Task: estimate the DFT-PBEsol result for BaSr<sub>2</sub>Ga<sub>2</sub>Si<sub>2</sub> [Immm].
Answer: θ<sub>D</sub> from elastic constants 300.1 K

Task: estimate the DFT-r2SCAN result for a Cl atom occupying a Te lattice site (next to 6 Pb) in Pb<sub>2</sub>SnSTe<sub>2</sub> [P3m1] (1 out of 8) (remark: doubtful: the cells may differ in a second way, such as a distortion that only some of them made, so their differences needn't come from the stated change).
Answer: theoretical widest DOS gap near the Fermi level E<sub>F</sub> 0.505 eV and theoretical energy gap between occupied and unoccupied states 0.000 eV

Task: estimate the r2SCAN+D3(BJ) result for a neutral B-on-P antisite (site 3 of 4) in AlB<sub>3</sub>P<sub>4</sub> [R3m] (vs. pure elements, 32 atoms/cell).
Answer: formation energy 1.01 eV

Task: estimate the DFT (LDA) result for a B atom occupying a C lattice site (site 2 of 5) in Si<sub>8</sub>C<sub>7</sub>Ge [Pmm2] (1 out of 14).
Answer: DOS within ~0.4 eV of E<sub>F</sub> 0.031 states/eV per atom

Task: estimate the DFT-HSE06 result for a Bi atom occupying a S lattice site in SrLa<sub>2</sub>S<sub>2</sub>F<sub>4</sub> [I4/mmm] (1 out of 8).
Answer: substitutional energy 5.01 eV

In the lab, undoped Sb2S3 (Pnma) shows a band gap of 1.7 eV (0 K).
Q: What does HSE06+D3(BJ) give for In substituting for Sb (5-fold site) in stibnite Sb2S3 [Pnma] (1 in 16)?
A: The theoretical widest DOS gap near the Fermi level E<sub>F</sub> is 1.711 eV and the theoretical energy gap between occupied and unoccupied states is 1.711 eV.

Task: estimate the r2SCAN+SOC result for an As atom occupying a Sn lattice site in Sc<sub>4</sub>Ru<sub>2</sub>GaSn [R-3m] (1 out of 4).
Answer: DOS within ~0.4 eV of E<sub>F</sub> 0.484 states/eV per atom

Task: estimate the PET-OMAD-S (machine-learned potential) result for a Mg atom occupying an Ag lattice site in Pt<sub>3</sub>Ag [P-6m2] (1 out of 9).
Answer: substitutional energy -1.73 eV

Task: estimate the DFT (LDA) result for a (001)-oriented Mg<sub>2</sub>La<sub>8</sub>In surface [C2/m] (film 15.2 angstroms in thickness).
Answer: WF 3.17 eV

Task: estimate the DFT-HSE06 result for a neutral Li vacancy (6-fold site) in NaLi<sub>4</sub>NBr<sub>2</sub> [R-3m] (vs. pure elements, 32 atoms/cell) (remark: doubtful: it includes the strain energy of another functional's geometry).
Answer: formation energy 1.70 eV

Task: estimate the DFT-r2SCAN result for a (101)-oriented yttrium tetraboride surface [P4/mbm] (film 5.2 angstroms in thickness).
Answer: surface energy γ 2.39 J/m2

Task: estimate the DFT-r2SCAN result for a neutral Sn vacancy in Y<sub>3</sub>RuAl<sub>3</sub>Sn<sub>2</sub> [P31m] (cell size N<sub>atoms</sub> = 27).
Answer: average outward displacement of the defect's nearest neighbors -0.021 angstrom and maximum host-atom displacement Δr<sub>max</sub> 0.063 angstrom

Q: What does DFT-HSE06 give for Te substituting for S in Zr2S [P-3m1] (1 in 9)?
A: The substitutional energy is 3.08 eV.

Task: estimate the r2SCAN+D3(BJ) result for a P atom occupying a Te lattice site in V<sub>2</sub>Te [P4/nmm] (1 out of 8).
Answer: length of lattice vector a 3.190 angstrom, cell length c 10.36 angstrom, ⟨d<sub>NN</sub>⟩ (dopant site, 9-fold coordination) 2.775 angstrom and relative change in volume per atom -1.428 %

Q: What does DFT (LDA) give for K<sub>5</sub>H<sub>4</sub>F [Immm]?
A: The electron band mass is 0.61 m_e.

Q: What does SevenNet-l3i5 (machine-learned potential) give for Hf<sub>3</sub>RhCo<sub>2</sub> [P4/mmm]?
A: The shear modulus (VRH average) is 14.92 GPa, the Young's modulus (Voigt–Reuss–Hill average) is 43.47 GPa, the elastic stiffness c11 is 192.2 GPa, the elastic stiffness c12 is 150.1 GPa, the elastic stiffness c13 is 152.5 GPa and the elastic stiffness c33 is 215.1 GPa.

Task: estimate the DFT-HSE06 result for a (100)-oriented Ag<sub>2</sub>TeI<sub>4</sub> surface [I4/m] (film 12.0 angstroms in thickness).
Answer: electron affinity χ 4.83 eV

Q: What does r2SCAN-L give for a sheet of Nb2Se [P4/nmm] (1 layer)?
A: The WF is 3.93 eV.

Task: estimate the DFT-r2SCAN result for Rb2Al2Se3S [P1].
Answer: compression modulus 16 GPa

Q: What does DFT-HSE06 give for a (010)-oriented Au<sub>6</sub>Ag<sub>2</sub>In surface [C2/m] (film 4.2 angstroms in thickness)?
A: The theoretical energy band gap is 0.00 eV.

Task: estimate the PET-OMat-S (machine-learned potential) result for MnCo<sub>3</sub>Ni<sub>6</sub> [P2<sub>1</sub>/m].
Answer: shear modulus (VRH average) 87.13 GPa, Young's modulus (Voigt–Reuss–Hill average) 225.4 GPa, highest phonon frequency at q = 0 for the cell used in the calculation 293.2 cm-1, VRH Poisson's ratio 0.293, polycrystalline longitudinal elastic wave velocity v<sub>l</sub> 5.830 km/s and polycrystalline transverse sound velocity 3.152 km/s

Task: estimate the DFT-PBEsol result for an Al atom occupying a Po lattice site in Cs<sub>2</sub>PoAt<sub>6</sub> [Fm-3m] (1 out of 4) (remark: doubtful).
Answer: total magnetization of the cell 0.457 μB and maximum atom-resolved spin moment 0.036 μB

Task: estimate the DFT (LDA) result for a neutral Sn-on-W antisite (next to 1 S and 5 Se) in W<sub>3</sub>SnS<sub>4</sub>Se<sub>4</sub> [Pm] (cell size N<sub>atoms</sub> = 24).
Answer: DOS within ~0.4 eV of E<sub>F</sub> 0.417 states/eV per atom

Q: What does DFT-PBEsol give for La<sub>3</sub>FeAl<sub>2</sub>O<sub>9</sub> [P-3m1]?
A: The length of lattice vector a is 5.390 angstrom and the cell length c is 6.609 angstrom.